DFT results

Task: estimate the LDA result for CoW (Pm-3m) (lattice fixed to that of CoFe).
Answer: DOS within ~0.2 eV of EF 1.313 states/eV per atom and maximum local spin moment 0.000 μ_B

Q: What does MS-B86bl give for La2Pt2Mg (Immm)?
A: The DOS within ~0.2 eV of EF is 0.630 states/eV per atom.

Q: What does r2SCAN give for L12 FePt3 (Pm-3m) (+3% uniaxial strain along [110]) (remark: not the ground state)?
A: The DOS within ~0.2 eV of EF is 0.723 states/eV per atom, the avg. Fermi velocity vF is 4.231 10⁵ m/s, the spin polarisation of the electronic states near the Fermi level is -25.04 %, the maximum local spin moment is 3.580 μ_B, the strain energy is 8.699 meV/atom and the uniaxial stress (+ tensile, − compressive) is 5.926 GPa.
Measurements on unstrained FePt3 (Cu3Au type, Pm-3m) find an ordered moment of 3.3 μB (for Fe, 0 K, saturation moment).

Task: estimate the PBEsol result for Hf3FeRh2 (P4/mmm).
Answer: DOS within ~0.2 eV of EF 0.737 states/eV per atom, spin polarisation of the electronic states near the Fermi level 14.95 %, modulus of rigidity (Hill average) 42.56 GPa, polycrystalline Young's modulus (Hill) 118.6 GPa, stiffness matrix element C11 247.7 GPa and stiffness matrix element C12 116.7 GPa

Q: What does PBEsol give for CoFeGeV (F-43m)?
A: The DOS within ~0.2 eV of EF is 0.533 states/eV per atom, the avg. Fermi velocity vF is 1.900 10⁵ m/s, the spin polarisation of the electronic states near the Fermi level is 83.37 % and the maximum local spin moment is 1.061 μ_B.

Q: What does optB86b-vdW give for MoN2Ti (Amm2)?
A: The DOS within ~0.2 eV of EF is 0.272 states/eV per atom.

Task: estimate the r2SCAN result for CNbOZr (P4/mmm).
Answer: DOS within ~0.2 eV of EF 0.378 states/eV per atom, avg. Fermi velocity vF 7.669 10⁵ m/s, directionally averaged bare plasma frequency 7.301 eV, Drude ħω_p (ab-plane component) 8.215 eV, ωp ∥ c 4.995 eV and ⟨ρλ⟩ (orientational average) 7.515 10⁻¹⁶ Ω m²

Q: What does r2SCAN give for FeSi (Pm-3m) (biaxially strained by +3% in the (001) plane, cell otherwise fixed) (remark: doubtful)?
A: The DOS within ~0.2 eV of EF is 0.301 states/eV per atom and the avg. Fermi velocity vF is 1.685 10⁵ m/s.

Task: estimate the r2SCAN result for Mo3N5Nb2 (P-6m2).
Answer: DOS within ~0.2 eV of EF 0.397 states/eV per atom

Task: estimate the PBEsol result for Cu7Ir (Fm-3m).
Answer: DOS within ~0.2 eV of EF 0.472 states/eV per atom, modulus of rigidity (Hill average) 62.23 GPa, polycrystalline Young's modulus (Hill) 168.6 GPa, stiffness matrix element C11 232.6 GPa, stiffness matrix element C12 172.9 GPa and stiffness matrix element C44 101.4 GPa

Task: estimate the r2SCAN+rVV10 result for NiRu2W (P4/mmm).
Answer: DOS within ~0.2 eV of EF 0.515 states/eV per atom and avg. Fermi velocity vF 5.087 10⁵ m/s

Task: estimate the PBEsol result for GaGeRhRu (F-43m) (lattice fixed to that of RuCoGaGe).
Answer: DOS within ~0.2 eV of EF 0.257 states/eV per atom, avg. Fermi velocity vF 4.093 10⁵ m/s, directionally averaged bare plasma frequency 4.419 eV and ⟨ρλ⟩ (orientational average) 19.36 10⁻¹⁶ Ω m²

Task: estimate the r2SCAN result for Nb5Ru (P4/mmm) (+1.6% strain along [100], no Poisson relaxation).
Answer: DOS within ~0.2 eV of EF 0.778 states/eV per atom, strain energy 3.866 meV/atom and uniaxial stress (+ tensile, − compressive) 4.534 GPa

Q: What does v2-sregTM give for MoPt2-type Pt2W (under 8 GPa)?
A: The DOS within ~0.2 eV of EF is 0.543 states/eV per atom and the avg. Fermi velocity vF is 5.736 10⁵ m/s.

Task: estimate the LDA result for ordered InP0.2Sb0.8 (R3m) (biaxially strained by +3% in the (0001) plane, cell otherwise fixed).
Answer: DOS within ~0.2 eV of EF 0.072 states/eV per atom

Task: estimate the HSE12s result for MgNY3 (Pmmm).
Answer: DOS within ~0.2 eV of EF 0.609 states/eV per atom

Task: estimate the r2SCAN result for L12 Co3Ti (biaxially strained by -3.6% in the (111) plane, cell otherwise fixed) (remark: doubtful).
Answer: DOS within ~0.2 eV of EF 0.787 states/eV per atom, avg. Fermi velocity vF 2.985 10⁵ m/s, spin polarisation of the electronic states near the Fermi level -91.01 %, maximum local spin moment 1.219 μ_B, strain energy 52.26 meV/atom and mean in-plane stress (negative in compression) -22.21 GPa

Task: estimate the PBEsol result for Si5Zn3 (R-3m) (lattice fixed to that of Zn3Ga5).
Answer: DOS within ~0.2 eV of EF 0.434 states/eV per atom

Q: What does PBEsol give for Rh5InAl4 (P4/mmm)?
A: The DOS within ~0.2 eV of EF is 0.274 states/eV per atom, the modulus of rigidity (Hill average) is 98.56 GPa, the polycrystalline Young's modulus (Hill) is 254.1 GPa, the stiffness matrix element C11 is 348.1 GPa, the stiffness matrix element C12 is 112.1 GPa and the stiffness matrix element C13 is 149.1 GPa.

Task: estimate the HSE06 result for LaNiCuGa (R3m).
Answer: DOS within ~0.2 eV of EF 0.595 states/eV per atom, avg. Fermi velocity vF 4.554 10⁵ m/s, modulus of rigidity (Hill average) 33.00 GPa, polycrystalline Young's modulus (Hill) 87.15 GPa, stiffness matrix element C11 148.7 GPa and stiffness matrix element C12 71.46 GPa

Q: What does optPBE-vdW give for Mo2NiRu (I4/mmm)?
A: The DOS within ~0.2 eV of EF is 0.579 states/eV per atom and the avg. Fermi velocity vF is 5.916 10⁵ m/s.

Q: What does optB88-vdW give for hexagonal Pd2Ge (P-62m)?
A: The DOS within ~0.2 eV of EF is 0.251 states/eV per atom.

Task: estimate the vdW-DF-cx result for Si2VZr2 (P4/mbm).
Answer: DOS within ~0.2 eV of EF 0.581 states/eV per atom

Q: What does LDA give for AuC2SV4 (P-6m2)?
A: The DOS within ~0.2 eV of EF is 0.673 states/eV per atom.